DFT results

crystal, space group, system, functional, shear elastic modulus [GPa], Young's modulus of elasticity [GPa]
Zn4Pd3Co2, P4/nmm, -, r²SCAN, 58, 155
Mg3GePo4, Pm-3m, -, r²SCAN, 29, 73
Cr5Si3, I4/mcm, no spin, r²SCAN, 147, 369
NbKSe2, R3m, -, r²SCAN+rVV10, 42, 104